DFT results

With GGA-PBE, we obtain for MnCuBe4 (space group F-43m) a maximum magnetic moment on an individual atom of 2.93 μ_B, a spontaneous magnetization of 0.00 T, a Fermi-level spin polarization magnitude of 0.0 % and a magnetic energy difference ΔE = E_other − E_FM (lowest-energy other order) of -63 meV per magnetic atom.
With r2SCAN+U, we obtain for ZnNi2O4 (space group Imma, No. 74) a maximum magnetic moment on an individual atom of 1.67 μ_B, a spontaneous magnetization of 0.00 T and a magnetic energy difference ΔE = E_other − E_FM (lowest-energy other order) of -102 meV per magnetic atom.